Simulation summary

r2SCAN+rVV10 predicts that BiTbTe (space group P4/nmm, tetragonal) has a density of 9.26 g/cm³, an energy above competing phases of -27 meV/atom and a states at Fermi level of 0.14 per eV per atom.
r2SCAN predicts that TaTi3O2 (space group P-6m2, hexagonal) has a density of 7.99 g/cm³, an energy above competing phases of 113 meV/atom, a cohesive energy of 6.43 eV/atom and a states at Fermi level of 0.49 per eV per atom.
r2SCAN gives GaMgON (space group Pca2_1, orthorhombic) a density of 4.39 g/cm³, an energy above competing phases of 131 meV/atom and a cohesive energy of 4.73 eV/atom.
In experiments on GaSe (hexagonal), the density is 5.03 g/cm³ (300 K). rev-vdW-DF2 predicts that GaSe (space group P-6m2, hexagonal) has a density of 4.94 g/cm³ and an energy above competing phases of -68 meV/atom.
r2SCAN predicts that Sc2NCl (space group P6_3/mmc, hexagonal) has a density of 3.92 g/cm³, an energy above competing phases of 95 meV/atom, a cohesive energy of 5.40 eV/atom and a states at Fermi level of 0.23 per eV per atom.
r2SCAN gives Mo2HgSe4 (space group P-3m1, trigonal) a density of 7.41 g/cm³, an energy above competing phases of 7 meV/atom and a cohesive energy of 3.75 eV/atom.
r2SCAN+rVV10 predicts that Sn3Zn2CdN6 (space group Pna2_1, orthorhombic) has a density of 6.74 g/cm³, an energy above competing phases of 36 meV/atom and a cohesive energy of 3.73 eV/atom.
r2SCAN predicts that Cu3Ir2Ge2 (space group Ibam, orthorhombic) has a density of 12.85 g/cm³, an energy above competing phases of 181 meV/atom, a cohesive energy of 4.82 eV/atom and a states at Fermi level of 0.32 per eV per atom.